Calculated properties

## Hf$_3$AlN [Cmcm]
r2SCAN results
resistivity × MFP, worst axis: 57.1 ×10⁻¹⁶ Ω m²

## CaRh6As4 [P-6m2]
r2SCAN results
resistivity × MFP, worst axis: 19.1 ×10⁻¹⁶ Ω m²

## W$_2$FeRh$_9$ [P4/mmm]
r2SCAN results
resistivity × MFP, worst axis: 16.0 ×10⁻¹⁶ Ω m²

## Pd$_4$PtCu$_3$ [Pmma]
r2SCAN results
resistivity × MFP, worst axis: 25.1 ×10⁻¹⁶ Ω m²

## Fe$_4$Rh$_2$Ir$_3$ [C2/m]
r2SCAN results
resistivity × MFP, worst axis: 24.8 ×10⁻¹⁶ Ω m²

## CaYRh$_2$In$_4$ [Amm2]
r2SCAN results
resistivity × MFP, worst axis: 20.6 ×10⁻¹⁶ Ω m²

## Zr2InGa2 [P4/mbm]
r2SCAN results
resistivity × MFP, worst axis: 44.2 ×10⁻¹⁶ Ω m²

## Ti$_4$BN$_2$ [Cmcm]
r2SCAN results
resistivity × MFP, worst axis: 29.0 ×10⁻¹⁶ Ω m²

## Pd$_{12}$Au$_6$Sb [R$\bar{3}$]
r2SCAN results
resistivity × MFP, worst axis: 16.6 ×10⁻¹⁶ Ω m²

## ordered Zr$_{0.5}$Ti$_{2.5}$Nb [Fmm2]
r2SCAN results
resistivity × MFP, worst axis: 18.8 ×10⁻¹⁶ Ω m²

## Ca$_2$LaNi [Cmcm]
r2SCAN results
resistivity × MFP, worst axis: 32.8 ×10⁻¹⁶ Ω m²
transport spin polarization P$_t$: -13 %

## In$_2$GaTe$_4$ [I$\bar{4}$2m]
r²SCAN+rVV10 results
resistivity × MFP, worst axis: 66.7 ×10⁻¹⁶ Ω m²